When an O atom (bonded to 3 In and 1 Ga at 1.97 to 2.34 Å) in low-density a-InGaZnO₄ (ρ = 5.53 g/cm³) (quenched structure 5, no defects) is calculated with LAK on r2SCAN geometries (remark: such values missed their lab check; a learned potential made the glass), the ¹⁷O quadrupole coupling constant (C_Q) is 1.98 MHz.